DFT results

Calculations on TiNbPd₂ (P4/mmm, no. 123) with PBEsol yield a lowest ω_opt(Γ) (< 0 if imaginary) of 114.3 cm-1.
Calculations on TiV₂CN₂ (P3m1, no. 156) (fixed TiW₂CN₂ cell) with HSE06 yield a spin polarization near the Fermi level of -3.04 % and a maximum spin magnetic moment on a single atom of 0.951 μ_B.
With r2SCAN+rVV10, we obtain for TiWSSe₃ (P3m1, no. 156) a unit-cell parameter a of 3.352 Å, a c lattice constant of 12.77 Å, a density of 6.695 g/cm^3 and a mean NN distance of 2.501 Å.
With LDA, we obtain for ordered LiCl₀.₅I₀.₅ (I-42d, no. 122) (+3% (001) biaxial strain) a calculated E_g of 4.39 eV.
Calculations on MgNiTh₂N₄ (Pmm2, no. 25) (+1.5% [001]/[100] shear strain) with PET-MAD-S 1.6 (machine-learned potential) yield a strain energy per atom of 0.433 meV per atom and a shearing stress of 0.545 GPa.
Calculations on ordered In₀.₇₅Ga₀.₂₅As (P-4m2, no. 115) (+1.5% (110) biaxial strain) with LDA yield a volume of 26.9 Å^3/atom.
With HSE06, we obtain for In2B3P4As (R3m) a volume of 17.0 Å^3/atom.
Calculations on LiCu₃ (Pm-3m, no. 221) (+3.6% [110]/[001] shear strain) with HSE06 (remark: without LO-TO splitting) yield a highest-frequency Γ mode without LO–TO splitting of 407 cm-1.
With HSE06, we obtain for cubic double perovskite Ba₂ScTaO₆ an enthalpy of formation of -3.32 eV per atom.
Calculations on antiperovskite La₃InO (Pm-3m, no. 221) with r2SCAN yield a N(E) within ~0.2 eV of E_F of 0.588 states/eV per atom.
Calculations on CsNaOsO₄ (I-4, no. 82) (-0.5% (100) biaxial strain) with PBEsol yield a strain energy per atom of 0.108 meV per atom and a mean biaxial stress (tension positive) of -0.153 GPa.
In experiments on NaSbSe2 (β, NaCl type, high-temperature modification, Fm-3m), the density is 4.68 g/cm³ (directly measured, not X-ray density). With PBEsol, we obtain for NaSbSe₂ (R-3m, no. 166) a density of 4.960 g/cm^3, a mean NN distance of 2.906 Å, a unit-cell parameter a of 4.088 Å, a c lattice constant of 21.01 Å and a mean bond length between the Sb site and its 6 nearest neighbours of 2.871 Å.
Calculations on YScO₃ (P6₃/mmc, no. 194) with HSE06 (remark: doubtful: it includes the strain energy of another functional's geometry) yield an enthalpy of formation of -3.76 eV per atom.
Calculations on CuSnSbTe (R3m) with vdW-DF-cx (remark: doubtful: it includes the strain energy of another functional's geometry) yield an enthalpy of formation of -0.01 eV per atom.
With HSE06, we obtain for MoPt₂ (Immm, no. 71) a N(E) within ~0.2 eV of E_F of 0.485 states/eV per atom and a mean Fermi velocity ⟨v_F⟩ of 6.500 10⁵ m/s.
With HSE06, we obtain for Sr₄CdS₅ (I4/mmm, no. 139) (remark: without LO-TO splitting) a highest-frequency Γ mode without LO–TO splitting of 323 cm-1.